Compound & Functional & Remark & Shortest adsorbate-to-substrate C–Rh bond distance [Å] & Longest intra-adsorbate C-C bond length [Å] \\
\hline
cyclo-CH2CH2CHCHCH2CHCHCH adsorbed on Rh(100) & rev-vdW-DF2 & some starts fell apart, so it may be short-lived & 2.12 & 1.53 \\